DFT results

At the MS-B86bl level, Y3CuAl3Si2 (10-10) in P-62m, No. 189 (17.8 Å slab) shows an average DOS within approximately ±0.2 eV of the Fermi level of 0.409 states/eV per atom.
At the MACE-MPA-0 (machine-learned potential) level, a substitutional Ba impurity at the Nb site (Ba(Nb)) in delta′-NbN (1 of 24 replaced) shows a substitution energy of 4.93 eV.
At the rev-vdW-DF2 level, a substitutional Bi impurity at the Sn site (Bi(Sn)) in SnTiNb2S8 in C2, No. 5 (1 of 4 replaced) (remark: doubtful: it includes the strain energy of another functional's geometry) shows a substitution energy of 0.34 eV.
According to SevenNet-l3i5 (machine-learned potential), ScBi3O6 (010) in P2_1/c, No. 14 (9.2 Å slab) has a surface energy per unit area of 0.42 J m-2.
According to MS1, UReB4 (010) in Cmmm, No. 65 (4.6 Å slab) (remark: doubtful: it includes the strain energy of another functional's geometry) has a surface energy per unit area of 2.88 J m-2.
According to HSEsol, Ta6SnAu in Pm-3, No. 200 has a calculated band-gap energy of 0.00 eV.
At the GGA-PBEsol level, Fe5Ga3 in Cmmm, No. 65 shows a heat of formation of -0.13 eV atom⁻¹.
At the optPBE-vdW level, a neutral Te vacancy in USbTe in P4/nmm (24-atom cell, from the pure elements) (remark: doubtful: it includes the strain energy of another functional's geometry) shows a defect formation energy of 3.57 eV.
According to HSE06, an isolated sheet of MgTeMoO6 in P2_12_12, No. 18 (1-layer) has an ionisation energy of 8.79 eV.
According to HSE06, a (100) thin film of BaPt2Zn4 (with a thickness of about 8 Å, orientation given in the ordered crystal's own axes) has a work function Φ of 3.79 eV.
At the r²SCAN level, a neutral Te vacancy in K2Cd2STe2 in C2/m (28-atom cell, from the pure elements) shows a defect formation energy of 2.44 eV.
At the GGA-PBEsol level, the (101) surface of Ru2CoAl3 in P4/mmm (11.1 Å film) shows a surface energy per unit area of 2.79 J m-2.